DFT results

r²SCAN run on near-interface V_O at Si(001)/SiO2, interface model 2, 1.4 Å into the amorphous SiO2 from interface 1, total charge 0, reaction: Si-Si + H2O → Si-OH + H-Si (remark: one path at one site in one model; the reactants have a lower arrangement; only H's modes are counted, with one too many at the saddle; not checked against measurements) finished: vibrational zero-point term in the forward activation barrier for ¹H = -0.080 eV, zero-point vibrational energy (ZPVE) correction to the forward barrier height, deuterium case = -0.056 eV, zero-point correction to the reverse barrier with hydrogen = 0.013 eV, zero-point correction to the reverse barrier with deuterium = 0.009 eV, zero-point energy contribution to ΔE of reaction, with hydrogen = -0.093 eV, zero-point vibrational energy (ZPVE) correction to the energy of reaction, deuterium case = -0.066 eV
r²SCAN run on Si dangling bond (backed by one Ge, one O and one Si) near the interface of HfO2/SiO2 on Si0.75Ge0.25(001) strained to Si, 0.6 Å into the Si0.75Ge0.25 from interface 1, the upper (001) face of Si0.75Ge0.25 against SiO2, total charge 0, reaction: Si-H → bare Si + H in a nearby bond (remark: one path at one site in one model; only H's modes are counted; the same calculation in HSE06 missed its lab check) finished: vibrational zero-point term in the forward activation barrier for ¹H = -0.078 eV, zero-point vibrational energy (ZPVE) correction to the forward barrier height, deuterium case = -0.055 eV, zero-point correction to the reverse barrier with hydrogen = -0.059 eV, zero-point correction to the reverse barrier with deuterium = -0.041 eV, zero-point energy contribution to ΔE of reaction, with hydrogen = -0.019 eV, zero-point vibrational energy (ZPVE) correction to the energy of reaction, deuterium case = -0.013 eV